## Si(001)-2×1 with all other surface sites capped by H, band of the C-H stretch of CH bonded to C and Si (2 modes per cell) at the reacting site after the step C2H2(g) → C2H2* (at the two atoms of one dimer (bare Si and bare Si)), 2.4 nm² cell
r2SCAN+rVV10 results
remark: the product may have lower forms
intensity-weighted ⟨ν̃_harm⟩: 3108 1/cm
ν$_{anh}$ (Morse estimate): 2975 1/cm
harmonic frequency of the deuterated isotopologue (D replacing H): 2306 1/cm

## α-cristobalite SiO2(101) with 4.9 single silanols per nm², gain peak (mostly the O-H stretch of weakly hydrogen-bonded OH bonded to Si) in the infrared difference spectrum (after less before, reacting groups only, field normal to the surface, 20 cm-1 line width) of the step O-H* + Si(nPr)Cl3 → O-SiCl3* + C3H8, 1.6 nm² cell
r2SCAN+rVV10 results
remark: such values missed their lab check in r2SCAN+rVV10; the product may have lower forms
wave number (harmonic): 3751 1/cm